First-principles data

When the (110) surface of rock-salt ScN (Fm-3m) (9.5 Å film) is calculated with RPBE, the ionization energy is 2.79 eV.

When ZrTa<sub>5</sub>C<sub>6</sub> (P-3m1) is calculated with LAK, the density of states within about 0.4 eV of the Fermi level is 0.283 states/eV per atom.

We ran DFT (PBE) on the (11-20) ordered In<sub>0.4</sub>Ga<sub>0.2</sub>Al<sub>0.4</sub>Sb surface (R3m) (4.5 Å film) and found that its electron affinity is 3.78 eV.

We ran DFT (r2SCAN) on a freestanding sheet of MgBrI (P3m1) (1 layer) and found that its electron affinity is 2.16 eV.